Crystal & Space group & Case & Method & Remark & Result \\
\hline
manganese cobalt silicide Mn$_5$Co$_6$Si & Immm & - & SOGGA11 & doubtful: it includes the strain energy of another functional's geometry & formation energy from the elements -0.05 eV per atom \\
V-Mo compound V$_5$Mo$_4$ & P$\bar{3}$m1 & lattice fixed to that of Nb$_5$Mo$_4$ & DFT (LDA) & - & electronic density of states near the Fermi level (within about 0.2 eV) 1.181 states/eV per atom \\
calcium silver gold arsenide Ca$_2$AgAuAs$_2$ & P$\bar{6}$m2 & - & DFT (LDA) & doubtful: it includes the strain energy of another functional's geometry & formation energy from the elements -0.85 eV per atom \\
InSeCl$_7$ & P1 & - & PET-MAD-S 1.6+D3(BJ) (machine-learned potential) & without LO-TO splitting & highest phonon wavenumber at q = 0 (without LO–TO splitting) 387 cm⁻¹ \\